First-principles data

[HSE06] Sc2NS (P63/mmc), (11-20) surface, 6.6 Å film: density of states within about 0.2 eV of the Fermi energy = 0.401 states/eV per atom
[GGA-PBEsol] MoMnIrSi (No. 216), (110) facet, 8.4-Å-thick slab (remark: doubtful): density of states within about 0.2 eV of the Fermi energy = 0.713 states/eV per atom, spin polarisation of the electronic states near the Fermi level = 8.33 %, largest atomic spin magnetic moment = 2.965 μ_B
[GGA-PBEsol] Mn4Al3 (No. 139): density of states within about 0.2 eV of the Fermi energy = 0.732 states/eV per atom, VRH shear modulus G = 120.4 GPa, Young's modulus E in the Hill approximation = 298.2 GPa, elastic tensor component C11 = 311.3 GPa, elastic tensor component C12 = 143.7 GPa, elastic tensor component C13 = 146.6 GPa
[LDA] NbV4W5 (P4/mmm): density of states within about 0.2 eV of the Fermi energy = 0.771 states/eV per atom
[HSE06] Ta2MoGe2Si4 (No. 5), (001) facet, 19.8-Å-thick slab: density of states within about 0.2 eV of the Fermi energy = 0.380 states/eV per atom
[r²SCAN] CoPdP (No. 129), (100) facet, 3.6-Å-thick slab (remark: doubtful): density of states within about 0.2 eV of the Fermi energy = 0.664 states/eV per atom
[rev-vdW-DF2] LaPtPdIn (No. 160), (11-20) facet, 9.2-Å-thick slab: density of states within about 0.2 eV of the Fermi energy = 0.598 states/eV per atom
[HSE06] Sc5Ru4Au (No. 123), (110) facet, 4.5-Å-thick slab (remark: doubtful): density of states within about 0.2 eV of the Fermi energy = 0.484 states/eV per atom
[HSEsol] D019 Co3Pt: density of states within about 0.2 eV of the Fermi energy = 0.319 states/eV per atom, spin polarisation of the electronic states near the Fermi level = -49.07 %, largest atomic spin magnetic moment = 2.187 μ_B
[GGA-PBEsol] Ti3RuZn2, (101) slab, parent-cubic {310} orientation, thickness of about 9 Å, with replacement of the outermost titanium by hafnium: density of states within about 0.2 eV of the Fermi energy = 0.840 states/eV per atom, spin polarisation of the electronic states near the Fermi level = 0.29 %, largest atomic spin magnetic moment = 0.419 μ_B
[r²SCAN+D4] Au5Ag4 (No. 139), (100) facet, 13.0-Å-thick slab (remark: doubtful): density of states within about 0.2 eV of the Fermi energy = 0.212 states/eV per atom
[r²SCAN+SOC] PdCuSn2 (P-3m1), (11-20) surface, 4.1 Å film (remark: doubtful): density of states within about 0.2 eV of the Fermi energy = 0.416 states/eV per atom
[GGA-PBEsol] CaLaZn (No. 107), (110) facet, 7.6-Å-thick slab: density of states within about 0.2 eV of the Fermi energy = 1.220 states/eV per atom
[r²SCAN] InSn3 (No. 139), (100) facet, 9.3-Å-thick slab: density of states within about 0.2 eV of the Fermi energy = 0.472 states/eV per atom
[vdW-DF2] Cu2HfP2 (No. 164), (0001) facet, 12.1-Å-thick slab: density of states within about 0.2 eV of the Fermi energy = 0.151 states/eV per atom
[r²SCAN+D3(BJ)] Ti5Rh4Pt (No. 123), (101) facet, 11.4-Å-thick slab: density of states within about 0.2 eV of the Fermi energy = 0.929 states/eV per atom